First-principles data

amorphous InGaZnO4, Zn atom (neighbours O at 1.93, 1.96 and 1.98 Å; H at 1.80 Å; nearest metal Zn at 2.71 Å; 1.8 Å from the defect) at an O vacancy holding one H (charge +1; as H on metal; the missing O was bonded to 1 In, 1 Ga and 2 Zn; nearest metals Zn at 2.1 Å, Ga at 2.1 Å, In at 2.1 Å, Zn at 2.3 Å and Zn at 3.3 Å) by LAK ΔSCF on r2SCAN geometries (remark: not checked against measurements; a learned potential made the glass; without the cell's charged background, about 0.2 eV higher per unit of positive charge) -> core-level Zn 2p binding-energy shift (relative to its element's mean in the defect-free film) 0.07 eV